Computed values

RbLiGd2S4 (space group Cmcm) was studied in r2SCAN meta-GGA, where its largest sphere-integrated spin magnetic moment equals 6.97 μ_B and its stabilization energy of the best altermagnetic state over the best competing magnetic state equals -2.7 meV per magnetic atom.

Y₃Co₂Al₅ (space group P4/mbm) was studied in r2SCAN meta-GGA, where its largest sphere-integrated spin magnetic moment equals 0.67 μ_B, its splitting between spin-up and spin-down bands averaged over the top 1 eV of filled states equals 0.027 eV and its avg. spin splitting (CBM to CBM + 1 eV) equals 0.028 eV.

MnPd₄Zn₅ (space group P4/mmm) was studied in r2SCAN meta-GGA, where its largest sphere-integrated spin magnetic moment equals 3.90 μ_B.

Within r2SCAN meta-GGA, Ta₃FeAl₂C (space group Fd3̄m) is found to have a largest sphere-integrated spin magnetic moment of 1.84 μ_B, a splitting between spin-up and spin-down bands averaged over the top 1 eV of filled states of 0.082 eV, an avg. spin splitting (CBM to CBM + 1 eV) of 0.073 eV, a maximal spin polarization P of the charge current of 15 % and a stabilization energy of the best altermagnetic state over the best competing magnetic state of 43 meV per magnetic atom.